Computed values

formula; symmetry; functional; result
intermetallic NiCu3; Pmmm; DFT (r2SCAN); enthalpy of formation 0.03 eV atom⁻¹
ordered Ge0.25Si0.75; P2/m; hybrid DFT (HSE06); lowest zone-centre optic mode frequency (negative when imaginary) 84.36 cm-1